clean Si(001)-2×1 at an in-plane strain of −1.5%, reaction SiHCl3(g) → SiHCl2* + Cl* (dissociative adsorption; the two halves go to the two atoms of one dimer) at whichever two nearby dimer atoms give the lowest path (bare Si and bare Si), surface cell area 2.29 nm² | r2SCAN+rVV10 | Si-Si distance at the transition state (a bond that the reaction forms): 3.02 Å | Cl-Si distance at the transition state (a bond that the reaction forms): 2.39 Å | Si-Cl distance at the transition state (a bond that the reaction breaks): 2.17 Å | lower bound on the transition state's imaginary frequency: 87 cm-1